Compound; Symmetry; Case; Method; Remark; Result
clinopyroxene MgGeO3; C2/c; interstitial Mg; r2SCAN with HSE06 band edges; further charges may be stable; "(2+/0) CTL above the VBM 3.05 eV; (2+/0) CTL below the CBM 1.54 eV"
LiO8; R-3m; (11-20)-oriented surface, outermost layer half a plane of O, subsurface LiO4; r2SCAN+rVV10; -; scalar surface stress ½ Tr f (positive if tensile) 0.2 N/m
MgCaBaAsP; Cmc21; magnesium vacancy; HSE06; further charges may be stable; "(4+/3+) CTL above the VBM 0.12 eV; (4+/3+) CTL below the CBM 1.19 eV; (3+/2-) CTL above the VBM 0.15 eV; (3+/2-) CTL below the CBM 1.17 eV"
SrCuScS3; Cmcm; Cu on Sc's site; HSE06; further charges may be stable; "(-/2-) CTL above the VBM 0.66 eV; (-/2-) CTL below the CBM 1.23 eV"